formula; symmetry; system; functional; remark; energy per atom referenced to the I4/mmm structure [meV atom⁻¹]
Ta2O5; Pbam; -; DFT-PBE; -; -55.32
HgBr; P63mc; -; DFT (LDA); -; 359.3
hexagonal mercury(I) fluoride; P63mc, no. 186; -; DFT (LDA); doubtful: it includes the strain energy of another functional's geometry; 299.1
monoclinic niobia; P2/m, no. 10; -; LDA (VWN); doubtful: it includes the strain energy of another functional's geometry; -163.8
tetragonal AgIn2; I4/mmm, no. 139; starting from orthorhombic Fmmm; WC; doubtful: it includes the strain energy of another functional's geometry; 0.36
hexagonal mercury(I) iodide; P63mc, no. 186; -; r2SCAN+D3(BJ); -; 321.3
alpha-quartz SiO2; P3221; -; BKS (force field); -; -111.5
BaC2; R-3m; -; DFT-PBEsol; -; 29.57
rock salt lithium chloride; Fm-3m, no. 225; -; DFT (LDA); -; -75.69
CsAgO; I4/mmm; started as I4/m; B3LYP; doubtful: it includes the strain energy of another functional's geometry; 0.20
CuF; F-43m; -; SevenNet-l3i5 (machine-learned potential); -; 138.2
WN; C2/m; -; PET-OMAD-S (machine-learned potential); doubtful; 0.09
tetragonal RbAgO; I4/mmm, no. 139; starting from the I-4m2 structure; PET-MAD-S 1.6 (machine-learned potential); -; -1.12
hcp copper; -; -; MACE-MPA-0 (machine-learned potential); -; -30.13
CaC2; P-1; started as P-1 (form 2); DFT-PBEsol; -; 1.98
CuO; P63mc; -; DFT-r2SCAN; doubtful: it includes the strain energy of another functional's geometry; 62.50
cubic dimercury dichloride; Fm-3m, no. 225; -; DFT (LDA); doubtful: it includes the strain energy of another functional's geometry; 328.1
BaS2; Cmmm; -; PBE+D3(BJ); -; 0.18
rutile vanadium(IV) oxide; P42/mnm, no. 136; starting from the P21/c structure; MS2; doubtful: it includes the strain energy of another functional's geometry; -35.06
dhcp palladium; -; -; GFN1-xTB (tight binding); -; -12.66
cubic NaAgO; F-43m, no. 216; -; DFT-r2SCAN; -; 291.9
orthorhombic barium dioxide; Pnma, no. 62; -; DFT-PBEsol; -; 14.53